DFT results

Calculations on Na3MnO3 (P21/c) with PBE+U yield a largest spin moment on one atom of 3.740 μB. With GGA-PBE, we obtain for Mg4MnO5 (R-3m) a largest spin moment on one atom of 4.434 μB. With PBE+U, we obtain for KVAl10O17 (Cm) a largest spin moment on one atom of 1.890 μB. With GGA-PBEsol, we obtain for FeCoPd2 (Fm-3m) a largest spin moment on one atom of 3.062 μB. With r2SCAN meta-GGA, we obtain for Li5MnF8 (Cmmm) a largest spin moment on one atom of 3.730 μB. Calculations on VO2 (I4/m) (at 5 GPa) with GGA-PBEsol yield a largest spin moment on one atom of 1.004 μB. Calculations on MoOS (F-43m) (+1.8% shear strain between [001] and [110]) with GGA-PBE yield a largest spin moment on one atom of 1.767 μB, an energy relative to the unstrained cell of 0.161 meV/atom and a shear stress of 0.220 GPa. With PBE+U, we obtain for Mn7NiCr4O16 (C222) a largest spin moment on one atom of 4.580 μB. Calculations on Al2RuFeO6 (R3) with WC yield a largest spin moment on one atom of 3.329 μB. With WC, we obtain for westerveldite (FeAs) (+2.4% biaxial strain in the (010) plane, other dimensions held) a largest spin moment on one atom of 1.520 μB. In experiments on unstrained FeAs (MnP type, Pnma), the ordered moment is 0.5 μB (for Fe, double helix magnetic order). With PBE+U, we obtain for Ba4VO6 (R-3c) a largest spin moment on one atom of 0.990 μB. Calculations on glaserite-type K3YV2O8 with PBE+U yield a largest spin moment on one atom of 0.000 μB.